DFT results

rhombohedral magnesium titanium sulfide (MgTi₄S₈) (R-3m), nitrogen on the sulfur site (NS) (3-fold site), 1 out of 32 by vdW-DF3-opt1 → density of states N(E) averaged over approximately EF ± 0.4 eV 0.444 states/eV per atom
trigonal La₃P₂S (P-3m1), neutral phosphorus monovacancy (VP), cell size N_atoms = 54 by rMS-RPBEl → density of states N(E) averaged over approximately EF ± 0.4 eV 0.375 states/eV per atom
K2NaZnF6 (I4/m, tetragonal), substitutional Rb on the K site, 1 out of 6 by LDA → density of states N(E) averaged over approximately EF ± 0.4 eV 0.737 states/eV per atom
rhombohedral Ca-Y-Al compound CaY₂Al₉ (R-3m), neutral yttrium antisite on the calcium site (YCa), cell size N_atoms = 48 by PBEsol → density of states N(E) averaged over approximately EF ± 0.4 eV 0.472 states/eV per atom
Ag3Cl5F (Imm2) by SCAN+rVV10 → density of states N(E) averaged over approximately EF ± 0.4 eV 0.609 states/eV per atom
rhombohedral zirconium tungsten carbide (Zr₃WC₄) (R-3m), neutral tungsten monovacancy (VW), cell size N_atoms = 32 by r2SCAN → density of states N(E) averaged over approximately EF ± 0.4 eV 0.240 states/eV per atom
monoclinic Sr-Ca-Zn compound SrCa₂Zn₂ (C2/m), lanthanum on the strontium site (LaSr), 1 out of 5 by r2SCAN → density of states N(E) averaged over approximately EF ± 0.4 eV 0.817 states/eV per atom
trigonal tantalum silicide (TaSi₂) (P3₁12), iridium on the silicon site (IrSi), 1 out of 18 by vdW-DF-cx → density of states N(E) averaged over approximately EF ± 0.4 eV 0.361 states/eV per atom
hexagonal AuTi₄C₂Sb (P-6m2), neutral gold monovacancy (VAu), cell size N_atoms = 32 by PBEsol → density of states N(E) averaged over approximately EF ± 0.4 eV 0.671 states/eV per atom
Ta4Cr3C7 (R3), F substituting for C (site 3 of 3), 7.14% F by r2SCAN → density of states N(E) averaged over approximately EF ± 0.4 eV 0.254 states/eV per atom, spin polarisation near the Fermi level -1.10 %, total magnetic moment per cell 13.24 Bohr magnetons, largest local magnetic moment (spin contribution) 2.292 Bohr magnetons
HfTiMo2N2 (Pm), neutral Mo vacancy (site 1 of 2), 24-atom cell by HISS (remark: doubtful: the average over energy may be far from the value at the Fermi level itself, and can even change the other way) → density of states N(E) averaged over approximately EF ± 0.4 eV 0.293 states/eV per atom
tetragonal Pt-Pd-Sn compound PtPdSn₄ (P4/mmm), neutral tin monovacancy (VSn), cell size N_atoms = 24 by HISS → density of states N(E) averaged over approximately EF ± 0.4 eV 0.321 states/eV per atom